With vdW-DF-cx, we obtain for Cs2LuScTe4 (space group R-3m) (remark: doubtful: it includes the strain energy of another functional's geometry) a formation energy of -1.42 eV per atom.
Calculations on ordered Mg₀.₂₅Cd₀.₅Hg₀.₂₅S (space group I4̄2m) with PBEsol yield an imaginary part of the refractive index at 193 nm of 1.517.
Calculations on C₁₈H₁₂N₂O₂ (space group C2) (at 2 GPa) with r2SCAN+D3(BJ) yield a maximum first-shell C–neighbour separation r_max of 1.453 Å and a volume strain ε_V of -11.51 %.
Calculations on Ti₄TaS₆Se₄ (space group P3m1) (on the lattice of TaSn4S6Se4) with HSE06 yield a DOS within ~0.4 eV of E_F of 0.312 states/eV per atom.
Calculations on Ge3Si3C2 (space group Pm) (+1.5% biaxial strain in the (001) plane) with HSE06 yield a DOS within ~0.2 eV of E_F of 0.067 states/eV per atom.
With PBE0, we obtain for TaK₃SeTe₃ (space group Cmc2₁) (Cm order with 39% unlike pairs) (remark: doubtful: it includes the strain energy of another functional's geometry) a total energy with respect to the R3m-ordered phase of 2.090 meV atom⁻¹.
Calculations on CsHgGaF6 (space group P312) (+1.5% shear strain between [11-20] and [1-100]) with HSE06 yield a calculated electronic band gap of 5.18 eV.
Calculations on Cd₄PbS₃Se₂ (space group R3m) with r2SCAN yield a lattice parameter a of 4.237 Å, a c-axis lattice parameter of 54.90 Å, a density ρ of 5.316 g/cc and an average nearest-neighbour interatomic distance of 2.612 Å.
Calculations on NaInCr2O8 (space group C2/m) with r2SCAN yield a formation energy of -1.84 eV per atom.
With r2SCAN, we obtain for sodium silver arsenide (Na₃Ag₃As₂) (space group R3̄m) (on the lattice of Na3Ag3Sb2) a 50th-percentile optical transition energy of 2.651 eV.
With PET-OMAD-S (machine-learned potential), we obtain for ordered Zn₀.₄Cd₀.₂Hg₀.₄Se₀.₄Te₀.₆ (space group P1) (P1 order with 54% unlike pairs) a volume per atom of 29.4 A^3/atom.
Calculations on Sc2FeGa4Sn2 (space group I4/mmm) (+1.5% biaxial strain in the (001) plane) with HSE06 yield a calculated electronic band gap of 0.00 eV.